Computed values

scalar-relativistic r²SCAN run on Mo + In system (two neutral atoms in free space), lowest-energy electronic state found finished: HOMO energy at 0.8 Å = -3.79 eV, HOMO energy at 0.9 Å = -3.81 eV, HOMO energy at 1 Å = -3.81 eV, HOMO energy at 1.1 Å = -3.83 eV, HOMO energy at 1.2 Å = -3.93 eV, HOMO energy at 1.3 Å = -4.20 eV
scalar-relativistic r²SCAN run on Li + Al system (two neutral atoms in free space), lowest-energy electronic state found finished: HOMO energy at 2 Å = -3.51 eV, HOMO energy at 2.2 Å = -3.30 eV
scalar-relativistic r²SCAN run on Zn + Se system (two neutral atoms in free space), lowest-energy electronic state found finished: HOMO energy at 0.25 Å = -2.02 eV, HOMO energy at 0.3 Å = -2.85 eV, HOMO energy at 0.35 Å = -5.40 eV, HOMO energy at 0.4 Å = -4.35 eV, HOMO energy at 0.45 Å = -3.65 eV, HOMO energy at 0.5 Å = -2.45 eV
scalar-relativistic r²SCAN run on Cl + Ta system (two neutral atoms in free space), lowest-energy electronic state found finished: HOMO energy at 0.7 Å = -3.76 eV, HOMO energy at 0.8 Å = -4.27 eV, HOMO energy at 0.9 Å = -4.39 eV, HOMO energy at 1 Å = -4.08 eV, HOMO energy at 1.1 Å = -4.18 eV, HOMO energy at 1.2 Å = -4.67 eV
scalar-relativistic r²SCAN run on Na + Rh system (two neutral atoms in free space), lowest-energy electronic state found finished: HOMO energy at 1.8 Å = -4.07 eV, HOMO energy at 2 Å = -4.08 eV, HOMO energy at 2.2 Å = -3.90 eV, HOMO energy at 2.4 Å = -3.88 eV
scalar-relativistic r²SCAN run on an isolated pair of neutral Be and Ca atoms, lowest electronic state found finished: HOMO energy at 2.2 Å = -3.47 eV, HOMO energy at 2.4 Å = -3.23 eV, HOMO energy at 2.6 Å = -3.03 eV, HOMO energy at 2.8 Å = -3.53 eV
scalar-relativistic r²SCAN run on Co + Hf system (two neutral atoms in free space), lowest-energy electronic state found finished: HOMO energy at 1.3 Å = -3.36 eV, HOMO energy at 1.4 Å = -3.40 eV, HOMO energy at 1.5 Å = -3.44 eV, HOMO energy at 1.6 Å = -3.48 eV, HOMO energy at 1.8 Å = -3.61 eV, HOMO energy at 2 Å = -3.77 eV
scalar-relativistic r²SCAN run on Li + Ir system (two neutral atoms in free space), lowest-energy electronic state found finished: HOMO energy at 0.125 Å = -6.60 eV, HOMO energy at 0.15 Å = -6.60 eV, HOMO energy at 0.2 Å = -6.65 eV, HOMO energy at 0.25 Å = -6.76 eV, HOMO energy at 0.3 Å = -6.91 eV, HOMO energy at 0.35 Å = -7.05 eV